Computed values

crystal; space group; case; method; remark; result
HfO2(-111) (monoclinic, hydroxylated, 2.3 terminal OH nm⁻² + 2.3 bridging OH nm⁻²); -; "surface Hf atom (bonded to 6 O, and to S of the adsorbate; 2.0 Å below the adsorbate-free surface's top heavy atom; one of 2 alike) beside the adsorbed product of the step OH* + EtSH → SEt* + H2O, coverage 0.76 per nm²"; HSE06 ΔSCF on r2SCAN+rVV10 geometries; "its lab check passed, but had no case like this; its calibration, in a metal, may not carry over; the product may have lower forms; less sure for a transition metal in a compound"; binding energy Eb of the hafnium 4f7/2 level with respect to the vacuum level of the surface without adsorbates (calibrated to one measured line) 21.29 eV
dissociative electron attachment to gas-phase BH(CO) yielding B(CO)⁻ + H; -; -; r2SCAN-D4//ωB97X-D3(BJ); not checked against measurements; thermochemical threshold at 0 K 2.73 eV
(0001) face of beta-Si3N4 bearing 6.0 fluorine atoms and 6.0 NH per square nanometer; -; "etch step (*N)SiF3 + CHF3(g) → *N(CHF2) + SiF4(g) (CHF3 breaking the last Si-N back bond; once the site has reacted with 2 HF), 1.50 nm² cell"; r2SCAN+rVV10; -; "Bader charge of the reacting Si atom at the transition state 3.36 e; Bader charge of the reacting N atom at the transition state -2.15 e; Bader charge of the reacting C atom at the transition state 1.63 e; Bader charge of the reacting F atom at the transition state -0.86 e"
gaseous C2HF5; -; name: pentafluoroethane; ωB97M-V//ωB97X-D3(BJ); -; "F 2p weight in the hole orbital created by vertical ionization 63 %; C 2p weight in the hole orbital created by vertical ionization 21 %; H 1s weight in the hole orbital created by vertical ionization 9 %; root-mean-square orbital radius r_rms of the electron removed by vertical ionization 1.6 Å"
amorphous InGaZnO4 of low density (4.75 g/cm³); -; "O atom (bonded to 3 In and 1 Zn; 3.67 Å from the defect) at an O vacancy (charge +2; the missing O was bonded to 1 In, 1 Ga and 1 Zn; nearest metals In at 2.4 Å, Zn at 2.5 Å, Ga at 3.0 Å, Ga at 3.4 Å and Zn at 3.8 Å)"; HSE06 on r2SCAN geometries; "such values missed their lab check; a learned potential made the glass; includes a lasting rearrangement of the glass"; ¹⁷O C_Q 2.11 MHz
single Zr-for-Co substitution 0.7 Å under the terminating Si plane of CoSi2(111); -; -; RPBE on rescaled rev-vdW-DF2 geometries; "the same calculation in rev-vdW-DF2 missed its lab check on pure metals; the thin clean slab is slightly more stable with its upper planes slid; reference state: a host atom moved far off its site"; segregation energy ΔE_seg referenced to a like site 3.8 Å beneath the surface (negative values favour this site) -0.96 eV
gas-phase ion-pair formation e⁻ + Co(C2Me2)(CO)(NO) → Co(CO)(NO)⁻ + MeC≡CMe⁺ + e⁻; -; C2Me2: 2-butyne; B2GP-PLYP-D3(BJ)//ωB97X-D3(BJ); not checked against measurements; thermochemical threshold at 0 K 9.62 eV
TaN(100) (cubic, clean, distorted); -; "C atom (in C3H9Si; bonded to 3 H and Si; C-Si 1.89 Å; one of 2 alike) of reacted SiMe3(NHSiMe3) (split into C3H10NSi (on Ta) and C3H9Si (on Ta)), coverage 0.65 per nm²"; r2SCAN on r2SCAN+rVV10 geometries; "the thin slab distorts; the surface is metastable, as it has a lower form; other products may be lower"; "ground-state q_Bader(C) -0.73 e; C Bader charge (core-hole state, incl. hole charge) -1.39 e; adsorbate's uptake of Bader electrons in response to core ionisation (overstates the charge transfer) 0.52; full span of initial-state C 1s XPS shifts within the set of like atoms (highest − lowest) 0.12 eV"
vacancy-compensated Mn-doped ZrO2 in the antipolar Pbca structure, 9.38% Mn on cation sites, 4.69% V_O on O sites; -; stress-free, one quasi-random Zr29Mn3O61 cell; PBEsol; "not checked against measurements; a more distorted form of the stress-free polar phase is lower"; relative energy (polar Pca2_1 phase = 0) -10.3 meV per formula unit
wurtzite AlN with Li on 16.7% of the cation sites and Ta on 16.7% of the cation sites; -; stress-free, one quasi-random Al32Li8Ta8N48 cell, single domain; HSE06; "the same calculation in r2SCAN+rVV10 missed its lab check; functionals disagree widely"; effective piezoelectric coefficient d33,f of a clamped film along c 21.77 pm/V
MoOBr3 adsorbed on Mo/N-terminated β-Mo2N(001); -; -; rev-vdW-DF2; -; "adsorption-induced change in zero-point energy 0.03 eV; net Bader charge of the adsorbate -1.27 e; work function change upon adsorption at one adsorbate per 1.08 nm² 0.34 eV; largest harmonic frequency of the adsorbed species 686 cm⁻¹"
Lu,Nb-codoped polar orthorhombic ZrO2 (Pca2₁) with 3.12% Lu and 3.12% Nb on the cation sites; -; stress-free, one quasi-random Zr30LuNbO64 cell; r2SCAN+rVV10; -; "cell volume normalised by the number of cation sites 33.90 Å^3; ⟨δ_polar⟩ of the anions from fluorite sites 0.287 Å"
ScNi; Pm-3m; averaged over orientations, single crystal with fully diffuse surfaces; RPBE + a Boltzmann size-effect model; "not checked against measurements; its bulk resistivity comes from a calculation that missed its lab check"; "electrical resistivity at T = 295 K for a square cross-section interconnect line with 5 nm width 23.8 micro-ohm cm; electrical resistivity at T = 295 K for a square cross-section interconnect line with 10 nm width 15.8 micro-ohm cm; electrical resistivity at T = 295 K for a square cross-section interconnect line with 20 nm width 11.9 micro-ohm cm; electrical resistivity at T = 295 K for a square cross-section interconnect line with 50 nm width 9.69 micro-ohm cm"
bare Au(111) substrate; -; ordered monolayer of the thiol C7H8S (R-SH → RS* + ½ H2, R = benzyl); optB88-vdW on rev-vdW-DF2 geometries; "not checked against measurements; without the metal adatoms that real thiolates bind; without the herringbone reconstruction; a small difference, which magnifies errors"; "energy change per molecule added on taking the packing density from 3.43 to 3.92 per nm² (negative if energy is released) -1.0 eV; energy change per molecule added on taking the packing density from 3.92 to 4.58 per nm² (negative if energy is released) -1.6 eV"
Al(CH3)2ClI adsorbed on the Al/Sc-terminated Al3Sc(111) surface; -; -; rev-vdW-DF2; "this method missed its lab check; some starts fell apart, so it may be short-lived"; formation energy relative to Al(s), CH4(g), HCl(g), HI(g) and H2(g) -2.81 eV
amorphous indium-gallium oxide (1:5 In:Ga); -; "Ga atom (neighbours O at 1.89, 1.92, 2.01 and 2.08 Å; H at 1.53 Å; nearest metal Ga at 2.77 Å; 1.53 Å from the defect) at an O vacancy holding two H (charge 0; as two H on metals; the missing O was bonded to 3 Ga; nearest metals Ga at 2.0 Å, Ga at 2.0 Å, Ga at 2.5 Å, Ga at 3.2 Å and Ga at 3.6 Å)"; r2SCAN; "not checked against measurements; a learned potential made the glass; with the core hole its sign may differ"; "initial-state Ga 1s binding energy relative to the average for gallium in the defect-free film -0.51 eV; defect-induced initial-state shift in the Ga 1s binding energy of the same atom -0.44 eV"
CO2* ⟶ CO* + O* at the Si-terminated (011) facet of PtSi (lattice constants b < a < c); -; -; harmonic transition-state theory on RPBE//rev-vdW-DF2; -; "lg(k_fwd/s⁻¹) at 200 °C 10.5; lg(k_fwd/s⁻¹) at 300 °C 11.1; lg(k_fwd/s⁻¹) at 400 °C 11.5; log10 of the reactive sticking probability at 300 °C -5.0"
gas-phase oxidative addition of N2H4 to RhCl(PF3) to form Rh(NH2)2Cl(PF3); -; -; PBE0-D3(BJ)//ωB97X-D3(BJ); "the same calculation in ωB97M-V missed its lab check on transition metals' reaction enthalpies; the path may end in a higher isomer of the product"; enthalpy change from reactants to products at 298 K -177.4 kJ mol⁻¹
dissociative electron attachment to gas-phase TaOF3 yielding TaF3⁻ + O; -; -; PBE0-D3(BJ)//ωB97X-D3(BJ); not checked against measurements; thermochemical threshold at 0 K 7.16 eV
aqueous equilibrium [Zn(H2O)6]²⁺ + C2H4O7P2⁴⁻ ⇌ [Zn(C2H4O7P2)(H2O)4]²⁻ + 2 H2O; -; ligand, in any protonation state: 1-hydroxyethane-1,1-diphosphonate; r2SCAN-D4/SMD//B3LYP-D4 with 12 explicit outer waters; "the same calculation in ωB97M-V/SMD missed its lab check; the method's mean absolute error on like measurements is 1.9 log units"; common logarithm of the equilibrium binding constant at 25 °C 16.7
filled skutterudite LaPt4Ge12; -; r2SCAN structure; PBEsol; -; ρ₀λ product (constant mean free path approximation) 16.9 ×10⁻¹⁶ Ω m²
Ge–Si bond oxidation in Ge(SiH3)(OH)2-SiH3 (SiGe cluster model) by aqueous H2O2; -; 4 further explicit waters, etchant at 1 mol/L, multistep oxidation; PBE0-D3(BJ)/SMD//B3LYP-D4; this method missed its lab check; "reactant-complex free energy at 25 °C, referenced to the free reactants 11.2 kJ mol⁻¹; ΔG (separated reactants → intermediate, bond uncleaved, T = 25 °C) 68.5 kJ mol⁻¹; Gibbs energy of the second transition state relative to the separated reactants (Ge-O forms, Ge-Si breaks, O-O breaks and 3 H transfers, 25 °C) 80.3 kJ/mol; Gibbs free energy change from the separated reactants to the product complex at 25 °C -426.2 kJ mol⁻¹"
atomic P on the Al-terminated Al3Ta(110) surface; -; 1.4 P atoms/nm², most stable site; rev-vdW-DF2; this method missed its lab check on pure metals; Ead of P with μ_P = E(PH3) − (3/2) E(H2) (gas-phase molecules, negative if exothermic) -0.90 eV
substitutional N at the O site in a-InGaZnO with In:Ga:Zn = 3:1:2; -; at an O site originally bonded to Ga at 1.95 Å, In at 2.08 Å, In at 2.19 Å, In at 2.27 Å, Fermi level at the conduction band minimum, against ½N2 and ½O2; HISS; "a learned potential made the glass; not checked against measurements, and a related check on crystals missed; one site in one model"; "defect formation energy, q = +1 5.22 eV; defect formation energy, q = -1 3.31 eV"